Simulation summary

r2SCAN molecular dynamics run on Si(100)-(2×1), with one Br on each dimer atom, one impact of a neutral 25 eV Xe atom, incident along the normal, aimed at a point 0.1 Å from the highest Si atom, on a line that passes 0.77 Å from Br 2.1 Å above the top and 0.10 Å from Si at the top, slab at 0 K (remark: not checked against measurements; one trajectory, not a mean) finished: kinetic energy of the reflected Xe = 1.75 eV, share of its energy that the reflected Xe keeps = 7.0 %, exit angle of the reflected Xe (from the normal) = 26 degrees, scattering angle of the reflected Xe (from its incident direction) = 154 degrees
HSE06 ΔSCF on r2SCAN geometries run on gallium arsenide (GaAs), V_As–Cu_Ga complex, charge -1, atom: Ga with 3 As at 2.51 to 2.62 Å and 1 Ga at 2.95 Å, 2.0 Å from the defect (remark: such values missed their lab check, which had only other elements; one k-point can split like atoms by about 0.3 eV) finished: core-level Ga 2p binding-energy shift (relative to the perfect crystal) = -0.32 eV
HSE06 run on rutile tin dioxide [P4₂/mnm, No. 136], point defect Rh_Sn, ground-state structure at each charge state q (remark: not checked against measurements) finished: lowest principal value of the elastic dipole (positive if it expands the crystal) (charge -1, Fermi level at the valence band top) = -3.5 eV, middle principal value of the elastic dipole (positive if it expands the crystal) (charge -1, Fermi level at the valence band top) = -3.1 eV, highest principal value of the elastic dipole (positive if it expands the crystal) (charge -1, Fermi level at the valence band top) = -1.9 eV
PBEsol on HSE06 geometries run on alpha-alumina [R3̄c, No. 167], Si_Al–Ge_Al complex, charge -1, spin 1/2, about C3 symmetry, nucleus: Ge with 3 O at 2.04 Å, part of the defect and with the most spin (remark: this charge is never the stable one; the isotropic part lacks core polarization) finished: isotropic ⁷³Ge hyperfine coupling a = 3.14 MHz, axial ⁷³Ge hyperfine coupling b (A∥ = a + 2b) = -41.8 MHz
r2SCAN run on IrO2 [P42/mnm], Hf on Ir's site finished: Bader charge of Hf = 2.73 e, magnetic moment of Hf = 0 μB, relaxation volume = 5.9 Å³, shortest Hf-O distance = 2.03 Å
r2SCAN+rVV10 run on Ge(100) 2×1 with both atoms of every dimer bearing one H, etch step (*Ge)2GeI2 + I(g) → (*Ge)GeI3 + *Ge• (I• breaking the Ge-Ge back bond; once the site has reacted with 1 HI), periodic surface cell, 1.28 nm² in area (remark: without the halogen atom's spin-orbit coupling) finished: zero-point correction to the adsorption energy before reaction = 0.01 eV, zero-point correction to the reaction energy (from the separated reactants to the product) = 0.01 eV
r2SCAN run on Ru substituting for Cu at the Σ5 (210)[001] symmetric tilt grain boundary in fcc Cu, one Ru atom per 0.14 nm² of boundary, pulled along its normal at 0 K with the lateral lattice held, 30-site bicrystal 3.6 Å across at its narrowest with boundaries 12 Å apart finished: largest atomic magnetic moment (at the highest normal stress) = 2.2 μB
HISS run on nitrogen vacancy near the Si₃N₄/GaN(11̄00) interface, 4.1 Å deep in the a-Si₃N₄ layer measured from interface 2, bonded to 3 Si (remark: one site in one model; the same calculation in HSE06 missed its lab check) finished: effective correlation energy U (charge 0) = 0.04 eV